Compound; System; Theory; Remark; Result
bare AlN(10-10); "C atom (in C10H24N3W; bonded to N and 3 C; one of 2 alike) of reacted W(NtBu)2(NMe2)2 (split into C10H24N3W (on Al and N) and C2H6N (on Al)), coverage 0.59 per nm²"; PBEsol ΔSCF on r2SCAN+rVV10 geometries; "its lab check passed, but had no case like this; other products may be lower"; C 1s binding energy (referenced to the vacuum level of the adsorbate-free surface, calibrated to one measured line) 291.34 eV
amorphous HfO2 with a surface OH density of 6.7 nm⁻²; "C atom (in C4H10O3P; bonded to 3 H and C) of reacted BuPO3H2 (split into C4H10O3P (on Hf) and H (on O)), coverage = 0.42/nm2"; r2SCAN ΔSCF on r2SCAN+rVV10 geometries; "its lab check passed, but had no case like this; one small patch, and a learned potential made the glass; other products may be lower"; C 1s binding energy (referenced to the vacuum level of the adsorbate-free surface, calibrated to one measured line) 289.56 eV
distorted cubic TaN(100) without adsorbates; "C atom (bonded to O and W; one of 4 alike) of intact adsorbed W(CO)6, coverage = 0.65/nm2"; PBEsol ΔSCF on r2SCAN+rVV10 geometries; "its lab check passed, but had no case like this; the thin slab distorts; the surface is metastable, as it has a lower form; a lower magnetic state wasn't used; the slab is probably too thin, so it may be 0.4 eV off"; EB(C 1s) (EF = 0, calibrated to one experimental line) 286.20 eV
hydroxylated α-Al2O3 (0001) facet with bridge-bonded OH at a surface concentration of 15.3/nm²; "C atom (in a molecule with no bond to the surface; bonded to 4 C; C-C 1.53 to 1.54 Å) of intact adsorbed 2,2,6,6-tetramethyl-3,5-heptanedione (enol), coverage = 0.73/nm2"; r2SCAN ΔSCF on r2SCAN+rVV10 geometries; its lab check passed, but had no case like this; C 1s binding energy (referenced to the vacuum level of the adsorbate-free surface, calibrated to one measured line) 290.24 eV
(0001)-oriented wurtzite-phase ZnO, surface-hydroxylated to 5.6 bridging OH groups/nm²; C atom (bonded to H and 2 O, and to O of the surface) of intact adsorbed HCOOH, coverage = 0.92/nm2; r2SCAN ΔSCF on r2SCAN+rVV10 geometries; "the slab has an unscreened polarization field; the slab's own field lowers the top's lines by roughly 0.2 eV against the substrate's; at best metastable, as a reacted form is lower; a bond of the surface opens"; C 1s binding energy (referenced to the vacuum level of the adsorbate-free surface, calibrated to one measured line) 292.36 eV
amorphous SiO2 with a surface OH density of 4.1 nm⁻²; "C atom (in a molecule with no bond to the surface; bonded to 3 H and Si; one of 3 alike) of intact adsorbed SiMe3(OH), coverage = 0.69/nm2"; HSE06 ΔSCF on r2SCAN+rVV10 geometries; "its lab check passed, but had no case like this; one small patch, and a learned potential made the glass; the surface is metastable, as it has a lower form"; C 1s binding energy (referenced to the vacuum level of the adsorbate-free surface, calibrated to one measured line) 289.45 eV
bare hexagonal La2O3(0001); "C atom (bonded to 3 H and N; one of 8 alike) of intact adsorbed Hf(NMe2)4, coverage 0.83 per nm²"; r2SCAN ΔSCF on r2SCAN+rVV10 geometries; "its lab check passed, but had no case like this; a little less sure, as it converged slowly"; C 1s binding energy (referenced to the vacuum level of the adsorbate-free surface, calibrated to one measured line) 290.08 eV
bare Al(111); "C atom (in CO; bonded to O, and to Al of the surface) of the adsorbed product of the step Co(C5H5)(CO)* → Co(C5H5)* + CO* (earlier: CoCp(CO)2 dissociates at its bond to CO), coverage 0.91 per nm²"; PBEsol ΔSCF on r2SCAN+rVV10 geometries; "its lab check passed, but had no case like this; the product may have lower forms"; EB(C 1s) (EF = 0, calibrated to one experimental line) 285.77 eV
β-Si3N4(0001) slab terminated by 6.0 NH2 and 6.0 NH per square nanometer of surface; "C atom (in a molecule with no bond to the surface; bonded to 2 H, O and C; one of 3 alike) of intact adsorbed (3-aminopropyl)triethoxysilane, coverage = 0.67/nm2"; HSE06 ΔSCF on r2SCAN+rVV10 geometries; its lab check passed, but had no case like this; C 1s binding energy (referenced to the vacuum level of the adsorbate-free surface, calibrated to one measured line) 291.13 eV
bare (010) surface of NiSi (space group Pnma, b < a and b < c); "C atom (bonded to 3 H and C; one of 2 alike) of intact adsorbed SiH3(NEt2), coverage = 0.89/nm2"; r2SCAN ΔSCF on r2SCAN+rVV10 geometries; "its lab check passed, but had no case like this; the thin slab distorts; the surface is metastable, as it has a lower form"; EB(C 1s) (EF = 0, calibrated to one experimental line) 285.13 eV
bare Mo(110); "C atom (bonded to 3 H and C; one of 8 alike) of intact adsorbed Ta(NtBu)(NEt2)3, coverage 0.65 per nm²"; PBEsol ΔSCF on r2SCAN+rVV10 geometries; "its lab check passed, but had no case like this; the hole is probably overscreened in this small cell; a charge-transfer final state, so the main line may lie higher"; EB(C 1s) (EF = 0, calibrated to one experimental line) 285.33 eV
bare 4H-SiC(11-20); "C atom (in C2H5; bonded to 2 H and C, and to Si of the surface) of reacted ZnEt2 (split into C2H5Zn (on C and Si) and C2H5 (on Si)), coverage 0.93 per nm²"; r2SCAN ΔSCF on r2SCAN+rVV10 geometries; "its lab check passed, but had no case like this; other products may be lower"; "C 1s binding energy (referenced to the vacuum level of the adsorbate-free surface, calibrated to one measured line) 289.01 eV; C 1s core-level shift with respect to the substrate line 1.20 eV; C 1s CLS in the initial-state approximation, relative to the substrate peak 0.10 eV; core-hole screening contribution to the C 1s BE shift relative to the substrate signal 1.10 eV"
amorphous Ta2O5 with 4.7 OH per nm²; "C atom (in C4H13N2OTi; bonded to 3 H and N; C-N 1.47 Å; one of 2 alike) of the adsorbed product of the step O-Ti(NMe2)3* + H2O → O-Ti(NMe2)2(OH)* + HNMe2 (earlier: Ti(NMe2)4 binds at O-H and loses NMe2 as HNMe2), coverage 0.79 per nm²"; r2SCAN ΔSCF on r2SCAN+rVV10 geometries; "its lab check passed, but had no case like this; one small patch, and a learned potential made the glass; the surface is metastable, as it has a lower form; the product may have lower forms"; C 1s binding energy (referenced to the vacuum level of the adsorbate-free surface, calibrated to one measured line) 289.58 eV
bare RuAl (110) substrate; C atom (bonded to H and 2 C, and to 2 Ru of the surface) of intact adsorbed CoCp2, coverage = 1.00/nm2; RPBE ΔSCF on r2SCAN+rVV10 geometries; "its lab check passed, but had no case like this; partly dissociated, with a bond stretched by over 18%; may be in another magnetic state; at best metastable, as a reacted form is lower"; EB(C 1s) (EF = 0, calibrated to one experimental line) 284.78 eV
clean Ta(110) surface; "C atom (in C14H17Ru; bonded to 2 H and 2 C; one of 2 alike) of reacted Ru(EtCp)2 (split into C14H17Ru (on Ta) and H (on Ta)), coverage = 0.81/nm2"; r2SCAN ΔSCF on r2SCAN+rVV10 geometries; "its lab check passed, but had no case like this; other products may be lower; a charge-transfer final state, so the main line may lie higher"; EB(C 1s) (EF = 0, calibrated to one experimental line) 285.26 eV
clean Cu(111) surface; C atom (bonded to 2 H, N and C) of intact adsorbed HNEtMe, coverage = 1.14/nm2; RPBE ΔSCF on r2SCAN+rVV10 geometries; "its lab check passed, but had no case like this; the hole is probably overscreened in this small cell"; EB(C 1s) (EF = 0, calibrated to one experimental line) 285.96 eV